Experimentally, RuSi (phase not stated) has a formation enthalpy of -67 kJ/mol (298 K). Calculations on RuSi [Pm-3m] with RPBE on r2SCAN geometries yield an E_f of -0.6 eV per atom.